YPd<sub>2</sub>Mg<sub>3</sub> [#191], using the YNi<sub>2</sub>Mg<sub>3</sub> cell parameters by GGA-PBEsol -> density of electronic states g(E) within roughly 0.2 eV on either side of the Fermi level 0.559 states/eV per atom
La6In2N [Fm-3m] by vdW-DF-cx -> density of electronic states g(E) within roughly 0.2 eV on either side of the Fermi level 0.906 states/eV per atom
Cr2Br7Cl [Cm] by HSE06 -> calculated energy gap 1.42 eV
V<sub>2</sub>CSb [#194], ε<sub>biax</sub> = +4.5% in the (0001) plane, all other strains zero by HSE06 -> calculated energy gap 0.00 eV
Sc<sub>4</sub>In<sub>3</sub>Se [#65] by HSE06 -> density of electronic states g(E) within roughly 0.2 eV on either side of the Fermi level 0.524 states/eV per atom
ZnTe [#181], (10-10) biaxial strain, ε = -2% by GGA-PBEsol -> calculated energy gap 0.42 eV [experiment: unstrained ZnTe (phase not stated): band gap = 2.26 eV (300 K, direct; zincblende and wurtzite not distinguished)]
LaCoIr [#74], under 20 GPa pressure by r²SCAN -> a 5.041 Å, unit-cell parameter b 5.304 Å, c-axis lattice parameter 7.053 Å, ρ 13.74 g/cm³, mean nearest-neighbor separation 2.652 Å, minimum first-shell coordination distance d<sub>min</sub> of Ir 2.541 Å
Ti<sub>2</sub>WAl<sub>3</sub> [#65] by PET-OMat-S (machine-learned potential) -> cell volume per atom 15.9 Å³/atom
LuHBrI [#156] by r2SCAN+D3(BJ) -> a 3.820 Å, c-axis lattice parameter 29.39 Å, ρ 6.846 g/cm³, mean nearest-neighbor separation 2.581 Å
Rh8Ge [I4/mmm] by r²SCAN -> density of electronic states g(E) within roughly 0.2 eV on either side of the Fermi level 1.437 states/eV per atom
CS<sub>2</sub> [#167], under 1 GPa pressure by HSE06+D3 -> cell volume per atom 25.4 Å³/atom
cubic perovskite SrVO<sub>3</sub>, applied [110]–[001] shear of +2.25% by LDA (remark: doubtful) -> energy relative to the unstrained structure 2.166 meV per atom, τ<sub>shear</sub> 2.843 GPa